First-principles data

- fluorine-terminated m-ZrO2(-111) with a F surface density of 18.0 nm⁻², reaction Zr* + F* + Hdmae(g) → Zr(dmae)* + HF(g) (dmae = 2-dimethylaminoethoxide) at a top Zr atom (originally bonded to 6 F; already out on the surface, 6.4 Å from its lattice site), restructured surface, 1.33 nm² supercell: r2SCAN+rVV10 (remark: not checked against measurements; the surface has many rebuilt forms, and lower ones may exist; the surface is metastable, as it has a lower form) reaction energy of the ligand's uptake -1.01 eV
- fluorinated bixbyite In2O3(111), with 3.4 F per nm², reaction In(NH2)* + F* + NH3(g) → In(NH2)2* + HF(g) at a top In atom (originally bonded to 3 O and 3 F), 1.78 nm² cell: rev-vdW-DF2//r2SCAN+rVV10 (remark: not checked against measurements) reaction energy of the ligand's uptake 0.73 eV
- glassy ZrF4, reaction Zr(acac)3* + F* + Sn(acac)2(g) → Zr(acac)4* + SnF(acac)(g) at a top Zr atom (originally bonded to 6 F), periodic surface cell, 1.39 nm² in area: RPBE//r2SCAN+rVV10 (remark: not checked against measurements; a state may be metastable; crowded by its periodic images; one site of one small amorphous model) reaction energy of the ligand's uptake 1.03 eV
- six-coordinate site of α-AlF3(01-12), reaction Al(SCH3)* + F* + CH3SH(g) → Al(SCH3)2* + HF(g) at a top Al atom (originally bonded to 6 F), periodic surface cell, 1.92 nm² in area: r2SCAN+rVV10 (remark: not checked against measurements) reaction energy of the ligand's uptake 0.72 eV
- sixfold-coordinated site on GaF3(01-12), reaction Ga* + F* + H(Me2amd)(g) → Ga(Me2amd)* + HF(g) (Me2amd = N,N'-dimethylacetamidinate) at a top Ga atom (originally bonded to 6 F), periodic surface cell, 2.01 nm² in area: r2SCAN+rVV10 (remark: not checked against measurements) reaction energy of the ligand's uptake -1.57 eV
- NiCl2(10-14) plus one NiCl2 unit, reaction Ni(NMe2)* + Cl* + HNMe2(g) → Ni(NMe2)2* + HCl(g) at the added Ni atom (originally bonded to 4 Cl), periodic surface cell, 1.44 nm² in area: RPBE//r2SCAN+rVV10 (remark: not checked against measurements; its electronic state is in doubt) reaction energy of the ligand's uptake 0.90 eV
- sixfold-coordinated site on ScF3(100), reaction Sc* + F* + HI(g) → ScI* + HF(g) at a top Sc atom (originally bonded to 6 F), periodic surface cell, 1.62 nm² in area: HSE06-D3(BJ)//r2SCAN+rVV10 (remark: not checked against measurements) reaction energy of the ligand's uptake 0.08 eV
- SnO2 (rutile, P4₂/mnm, clean (110) surface), reaction Sn(dmae)* + Hdmae(g) → Sn(dmae)2* + H* (on O) (dmae = 2-dimethylaminoethoxide) at a top Sn atom (originally bonded to 5 O), periodic surface cell, 1.29 nm² in area: ωB97M-V//r2SCAN+rVV10 (remark: not checked against measurements; a state may be metastable; crowded by its periodic images; sensitive to the slab's thickness) reaction energy of the ligand's uptake -0.64 eV
- (10-14) facet of CoCl2, reaction Co(NMe2)* + Cl* + HNMe2(g) → Co(NMe2)2* + HCl(g) at a top Co atom (originally bonded to 5 Cl), periodic surface cell, 1.49 nm² in area: RPBE//r2SCAN+rVV10 (remark: not checked against measurements; its electronic state is in doubt) reaction energy of the ligand's uptake 1.20 eV
- (111) facet of BaF2, reaction Ba(py)* + pyridine(g) → Ba(py)2* (py = pyridine) at a top Ba atom (originally bonded to 7 F), periodic surface cell, 1.48 nm² in area: r2SCAN+rVV10 (remark: not checked against measurements; a state may be metastable) reaction energy of the ligand's uptake -0.52 eV
- clean CoO(100) slab, reaction CoCl2* + CO(g) → CoCl2(CO)* at a top Co atom (originally bonded to 5 O), periodic surface cell, 1.42 nm² in area: HSE06-D3(BJ)//r2SCAN+rVV10 (remark: not checked against measurements; a state may be metastable; another spin state is close in energy; its electronic state is in doubt) reaction energy of the ligand's uptake 0.99 eV
- ZnF2(101), reaction Zn* + F* + HCl(g) → ZnCl* + HF(g) at a top Zn atom (originally bonded to 5 F), 1.32 nm² cell: HSE06-D3(BJ)//r2SCAN+rVV10 (remark: not checked against measurements) reaction energy of the ligand's uptake -0.50 eV
- (111) facet of CaF2, reaction Ca* + F* + Si(CH3)3(OCH3)(g) → Ca(OCH3)* + SiF(CH3)3(g) at a top Ca atom (originally bonded to 7 F), periodic surface cell, 1.52 nm² in area: ωB97M-V//r2SCAN+rVV10 (remark: not checked against measurements) reaction energy of the ligand's uptake 0.28 eV
- bare alpha-Al2O3(0001), reaction AlCl3* + CH3CN(g) → AlCl3(CH3CN)* at a top Al atom (originally bonded to 3 O), periodic surface cell, 1.37 nm² in area: ωB97M-V//r2SCAN+rVV10 (remark: not checked against measurements; a state may be metastable) reaction energy of the ligand's uptake 1.48 eV
- bare anatase TiO2(101), reaction Ti* + Hdmae(g) → Ti(dmae)* + H* (on O) (dmae = 2-dimethylaminoethoxide) at a top Ti atom (originally bonded to 5 O), 1.55 nm² cell: rev-vdW-DF2//r2SCAN+rVV10 (remark: not checked against measurements) reaction energy of the ligand's uptake -1.74 eV
- (110) facet of CuCl, reaction Cu* + Cl* + H2O(g) → Cu(OH)* + HCl(g) at a top Cu atom (originally bonded to 3 Cl), periodic surface cell, 1.60 nm² in area: RPBE//r2SCAN+rVV10 (remark: not checked against measurements; the whole slab distorted, so it may not be the real surface) reaction energy of the ligand's uptake 0.80 eV
- F-covered bixbyite Y2O3(111) with 3.1 F atoms per nm², reaction Y* + TMEDA(g) → Y(TMEDA)* (TMEDA = tetramethylethylenediamine) at a top Y atom (originally bonded to 3 O and 3 F), periodic surface cell, 1.94 nm² in area: r2SCAN+rVV10 (remark: not checked against measurements) reaction energy of the ligand's uptake -1.14 eV
- (110) facet of MgF2, reaction Mg(tfac)* + F* + Htfac(g) → Mg(tfac)2* + HF(g) (tfac = trifluoroacetylacetonate) at a top Mg atom (originally bonded to 5 F), periodic surface cell, 1.58 nm² in area: RPBE//r2SCAN+rVV10 (remark: not checked against measurements; a state may be metastable) reaction energy of the ligand's uptake 2.06 eV
- (-111) facet of HfF4, reaction Hf* + F* + HNMe2(g) → Hf(NMe2)* + HF(g) at a top Hf atom (originally bonded to 6 F), periodic surface cell, 1.78 nm² in area: r2SCAN+rVV10 (remark: not checked against measurements) reaction energy of the ligand's uptake 0.74 eV
- (001) facet of SnF4, reaction Sn(CF3COO)* + F* + CF3COOH(g) → Sn(CF3COO)2* + HF(g) at a top Sn atom (originally bonded to 6 F), periodic surface cell, 1.65 nm² in area: rev-vdW-DF2//r2SCAN+rVV10 (remark: not checked against measurements; a state may be metastable) reaction energy of the ligand's uptake 0.08 eV
- GaN(0001) with 75 % Cl coverage relative to top-layer Ga, reaction Ga* + Cl* + C2H6(g) → Ga(C2H5)* + HCl(g) at a top Ga atom (originally bonded to 3 N and 2 Cl), periodic surface cell, 1.05 nm² in area: HSE06-D3(BJ)//r2SCAN+rVV10 (remark: not checked against measurements; the polar slab has an unscreened field) reaction energy of the ligand's uptake 1.45 eV
- clean Cr2O3(01-12) slab, reaction Cr(CH3COO)* + CH3COOH(g) → Cr(CH3COO)2* + H* (on O) at a top Cr atom (originally bonded to 5 O), periodic surface cell, 1.32 nm² in area: HSE06-D3(BJ)//r2SCAN+rVV10 (remark: not checked against measurements; a state may be metastable) reaction energy of the ligand's uptake -2.11 eV
- glassy HfOF2, reaction HfH3* + F* + H2(g) → HfH4* + HF(g) at a top Hf atom (originally bonded to 6 F), periodic surface cell, 1.39 nm² in area: RPBE//r2SCAN+rVV10 (remark: not checked against measurements; one site of one small amorphous model) reaction energy of the ligand's uptake 1.55 eV
- fluorinated MgO(111), with 13.1 F per nm², reaction Mg(CH3)* + F* + CH4(g) → Mg(CH3)2* + HF(g) at a top Mg atom (originally bonded to 3 O and 3 F), periodic surface cell, 1.22 nm² in area: ωB97M-V//r2SCAN+rVV10 (remark: not checked against measurements) reaction energy of the ligand's uptake 3.20 eV
- amorphous SiO2 with 1.4 free OH per nm², reaction Si(OCH3)3* + CH3OH(g) → Si(OCH3)4* + H* (on O) at a top Si atom (originally bonded to 4 O), 1.45 nm² cell: RPBE//r2SCAN+rVV10 (remark: not checked against measurements; a state may be metastable; another Si also takes a fifth neighbour, which the equation doesn't show; one patch of a glass that a learned potential made; the site is in a strained three-membered ring; the surface is metastable, as it has a lower form) reaction energy of the ligand's uptake 0.14 eV
- (0001) facet of LaF3, reaction La(SCH3)2* + F* + CH3SH(g) → La(SCH3)3* + HF(g) at a top La atom (originally bonded to 9 F), periodic surface cell, 1.33 nm² in area: HSE06-D3(BJ)//r2SCAN+rVV10 (remark: not checked against measurements) reaction energy of the ligand's uptake 0.54 eV
- clean bixbyite Sc2O3(111), reaction Sc(Me2amd)* + H(Me2amd)(g) → Sc(Me2amd)2* + H* (on O) (Me2amd = N,N'-dimethylacetamidinate) at a top Sc atom (originally bonded to 5 O), periodic surface cell, 1.67 nm² in area: HSE06-D3(BJ)//r2SCAN+rVV10 (remark: not checked against measurements; a state may be metastable) reaction energy of the ligand's uptake -0.51 eV
- β-PbF2(111), reaction PbBr* + F* + HBr(g) → PbBr2* + HF(g) at a top Pb atom (originally bonded to 7 F), 1.35 nm² cell: HSE06-D3(BJ)//r2SCAN+rVV10 (remark: not checked against measurements; may include a rearrangement of the surface) reaction energy of the ligand's uptake -0.67 eV
- LaCl3(10-10), reaction La* + Cl* + H2(g) → LaH* + HCl(g) at a top La atom (originally bonded to 8 Cl), 1.96 nm² cell: r2SCAN+rVV10 (remark: not checked against measurements) reaction energy of the ligand's uptake 2.35 eV
- HfF4(100) plus one HfF4 unit, reaction HfH2* + F* + H2(g) → HfH3* + HF(g) at the added Hf atom (originally bonded to 6 F), periodic surface cell, 1.52 nm² in area: rev-vdW-DF2//r2SCAN+rVV10 (remark: not checked against measurements) reaction energy of the ligand's uptake 1.93 eV
- bare alpha-Fe2O3(01-12), reaction Fe(HCOO)* + HCOOH(g) → Fe(HCOO)2* + H* (on O) at a top Fe atom (originally bonded to 5 O), periodic surface cell, 1.35 nm² in area: ωB97M-V//r2SCAN+rVV10 (remark: not checked against measurements; a state may be metastable) reaction energy of the ligand's uptake -1.85 eV
- chlorinated monoclinic HfO2(-111) surface at a Cl coverage of 9.2 nm⁻², reaction Hf(acnac)* + Cl* + Hacnac(g) → Hf(acnac)2* + HCl(g) (acnac = 4-iminopent-2-en-2-olate) at a top Hf atom (originally bonded to 4 O and 3 Cl), periodic surface cell, 1.31 nm² in area: HSE06-D3(BJ)//r2SCAN+rVV10 (remark: not checked against measurements; includes the strain of a crowded layer; may include a rearrangement of the surface) reaction energy of the ligand's uptake -0.27 eV